Simulation summary

Calculations on Sr5Ga in P4/mmm, no. 123 with DFT (PBEsol) yield a formation energy of -0.12 eV/atom.
With SevenNet-0 (machine-learned potential), we obtain for FeNi2Te3 in R-3c, no. 167 a transverse speed of sound in a polycrystal of 1.413 km/s and an elastic Debye temperature of 181.4 K.
With DFT (PBEsol), we obtain for TaNb3VN5 in P3m1, no. 156 (remark: without LO-TO splitting) a highest zone-center phonon of 632 cm-1.
Calculations on HfZrRu2Sb2 in P-4m2, no. 115 (+2.4% strain along the [110] axis, no transverse cell relaxation) with optB88-vdW yield a theoretical band gap of 0.00 eV.
With DFT (PBEsol), we obtain for Sr2GaPO6 in Fm-3m, no. 225 an electron effective mass of 0.24 m_e.
With r²SCANh, we obtain for Ga4NSbPAs in I-4, no. 82 a volume of 19.8 Å³/atom.
With DFT (r2SCAN), we obtain for RuAu3 in P-6m2 a theoretical band gap of 0.00 eV.
Calculations on CaZrO3 (calcium zirconium oxide) in R-3c, no. 167 with MACE-MPA-0+D3(BJ) (machine-learned potential) yield an elastic constant C11 of 265.4 GPa, an elastic constant C12 of 167.4 GPa, an elastic constant C13 of 95.35 GPa, an elastic constant C33 of 206.8 GPa and an elastic constant C44 of -139.9 GPa.
Calculations on ordered Na0.8Li0.2I in R-3m, no. 166 with DFT (PBEsol) yield a static dielectric constant of 9.0.
Calculations on PtAlO2 in R-3m with rVV10 yield a lowest optical phonon at the zone centre (negative if imaginary) of 168.2 cm⁻¹.
With SevenNet-0 (machine-learned potential), we obtain for AgCuCdSiSe4 in I-4, no. 82 a volume of 24.8 Å³/atom.
With PBEsol+DMFT, we obtain for inverse Heusler Ti2CoGa a largest lasting moment of a d shell in the paramagnet of 1.023 μB, a largest instantaneous moment of a d shell of 1.856 μB and a mass enhancement of the quasiparticles of 1.821.
Calculations on TaTiMo10 in C2/m, no. 12 with MACE-MPA-0 (machine-learned potential) yield a bulk modulus of 292 GPa.
Calculations on AgZnAlSe3 in Cm, no. 8 with DFT-LDA yield a hole mass (harmonic mean over directions) of 0.815 m_e.
With PBEsol+DMFT, we obtain for MnInCd in Pmmm, no. 47 (same cell size and shape as MnInAl) a largest lasting moment of a d shell in the paramagnet of 2.360 μB and a largest instantaneous moment of a d shell of 2.835 μB.
With DFT (PBEsol), we obtain for Ba3Hf2TiO9 in P-3m1, no. 164 a volume of 13.7 Å³/atom.